Calculated properties

tetragonal Pt$_2$Si (#139), under (010)[100] shear, all other stress components relaxed | r²SCAN (remark: this method missed its lab check) | theoretical strength as a fraction of the shear modulus (τ$_{th}$/μ): 0.038